DFT results

Task: estimate the N12-SX result for orthorhombic Pd2B (palladium boride) (Pnnm, No. 58).
Answer: calculated band gap 0.00 eV

Q: What does DFT (PBEsol) give for Au8CuAgIn2 (Pmma) (2 + 2 superlattice)?
A: The volume is 17.2 Å³ per atom.

Task: estimate the hybrid DFT (HSE06) result for orthorhombic ordered Hf0.5Zr0.5Ni2Si2 (Cmmm, No. 65) (1/1 superlattice).
Answer: density of states within about 0.4 eV of the Fermi level 0.362 states/eV per atom

Q: What does DFT (r2SCAN) give for YAgSi (P63/mmc)?
A: The lattice constant a is 4.353 Å, the lattice constant c is 7.576 Å, the density is 6.007 g/cm³, the mean distance to the nearest neighbour is 2.724 Å and the mean distance from Si to its 3 nearest neighbours is 2.513 Å.

Q: What does PBEsol+DMFT give for CoIrPt2Cu2 (Cm) (2 + 2 superlattice)?
A: The largest lasting moment of a d shell in the paramagnet is 1.456 μB, the largest instantaneous moment of a d shell is 1.817 μB and the mass enhancement of the quasiparticles is 2.461.

Q: What does DFT-LDA give for SnSeS (P-3m1) (4 + 4 superlattice)?
A: The volume is 23.2 Å³ per atom.

Task: estimate the DFT (r2SCAN) result for NbGeO4 (P-421m) (2 + 2 superlattice).
Answer: density 5.958 g/cm³, mean distance to the nearest neighbour 1.934 Å, lattice constant a 4.554 Å, lattice constant c 6.169 Å, mean distance from Ge to its 6 nearest neighbours 1.933 Å and mean distance from Nb to its 6 nearest neighbours 2.030 Å

Task: estimate the DFT (r2SCAN) result for rhombohedral Ca2Ir3Pb intermetallic (R-3m, No. 166) (remark: doubtful: it includes the strain energy of another functional's geometry).
Answer: energy of formation -0.33 eV per atom

Task: estimate the DFT (PBEsol) result for monoclinic Zn4Ga2MgAl intermetallic (C2/m, No. 12) (2/2 superlattice).
Answer: volume 15.9 Å³ per atom

Task: estimate the mBJ result for orthorhombic ordered MgSi0.5Ge0.5O3 (Amm2, No. 38) (2/2 superlattice).
Answer: calculated band gap 5.46 eV

Q: What does hybrid DFT (HSE06) give for CdAlPd2 (Fm-3m)?
A: The density of states within about 0.4 eV of the Fermi level is 0.298 states/eV per atom.

Q: What does DFT-LDA give for alpha-cristobalite SiO2?
A: The calculated band gap is 5.42 eV.
In experiments on SiO2 (amorphous, fused silica), the band gap is 9.0 eV (298 K).